Computed values

| formula | space group | system | theory | remark | result |
|---|---|---|---|---|---|
| CaNbPd6 | P4/mmm | neutral palladium-site vacancy (V(Pd)) (next to 2 Ca, 2 Nb and 8 Pd), 32-atom host supercell | r2SCAN | doubtful | D(E) averaged from about 0.4 eV below to about 0.4 eV above E_F 0.334 states/eV per atom |
| HfV8Mo3 | P3m1 | neutral vanadium-site vacancy (v(V)) (site 1 of 4), 36-atom host supercell | rMS-RPBEl | - | D(E) averaged from about 0.4 eV below to about 0.4 eV above E_F 0.929 states/eV per atom |
| AlB2-type YSi2 | - | - | optB88-vdW | - | D(E) averaged from about 0.4 eV below to about 0.4 eV above E_F 0.535 states/eV per atom |
| Ag | - | substitutional platinum (Pt(Ag)), Pt doping level: 6.25% | optB88-vdW | - | D(E) averaged from about 0.4 eV below to about 0.4 eV above E_F 0.276 states/eV per atom |
| TiPdIn | P63/mmc | neutral N interstitial, 36-atom cell | r2SCAN | - | D(E) averaged from about 0.4 eV below to about 0.4 eV above E_F 0.636 states/eV per atom |
| Ba2RuIrGa6 | Fm-3m | Al substituting for Ga, 1 in 24 | HSE06 | - | D(E) averaged from about 0.4 eV below to about 0.4 eV above E_F 0.311 states/eV per atom |
| NbPt2 | Immm | nickel dopant on a platinum site (Ni(Pt)), on 1 of 18 sublattice sites | r2SCAN+rVV10 | - | D(E) averaged from about 0.4 eV below to about 0.4 eV above E_F 0.537 states/eV per atom |
| La2Ni3IrSn4 | P-4m2 | - | r2SCAN+rVV10+SOC | - | D(E) averaged from about 0.4 eV below to about 0.4 eV above E_F 0.613 states/eV per atom |
| TiAl2 | Cmmm | silver dopant on a titanium site (Ag(Ti)), Ag doping level: 12.5% | r2SCAN | - | D(E) averaged from about 0.4 eV below to about 0.4 eV above E_F 0.432 states/eV per atom |
| RhPO5 | C2/c | neutral P interstitial, 28-atom cell | PBEsol | - | D(E) averaged from about 0.4 eV below to about 0.4 eV above E_F 0.292 states/eV per atom; DOS spin polarization near E_F -5.19 %; total spin magnetic moment of the cell 0.818 Bohr magnetons; highest spin moment of any atom 0.230 Bohr magnetons |
| LaYGeSe | R3m | silicon dopant on a germanium site (Si(Ge)), on 1 of 7 sublattice sites | vdW-DF3-opt2 | doubtful: the average over energy may be far from the value at the Fermi level itself, and can even change the other way | D(E) averaged from about 0.4 eV below to about 0.4 eV above E_F 0.343 states/eV per atom |
| MoP2 | Cmc21 | Ni substituting for Mo, 1 in 12 | HISS | - | D(E) averaged from about 0.4 eV below to about 0.4 eV above E_F 0.142 states/eV per atom |
| YCu2Ga2 | I4/mmm | neutral yttrium-on-gallium antisite defect (Y(Ga)), 25-atom host supercell | r2SCAN | - | D(E) averaged from about 0.4 eV below to about 0.4 eV above E_F 0.467 states/eV per atom |
| Y3IrNi2Al3 | P-62m | - | AM05 | - | D(E) averaged from about 0.4 eV below to about 0.4 eV above E_F 0.774 states/eV per atom |
| Ca3Au4Sn | R-3m | - | r2SCAN+SOC | - | D(E) averaged from about 0.4 eV below to about 0.4 eV above E_F 0.375 states/eV per atom |
| ScZrTiAl | P4/nmm | - | r2SCAN | - | D(E) averaged from about 0.4 eV below to about 0.4 eV above E_F 0.965 states/eV per atom |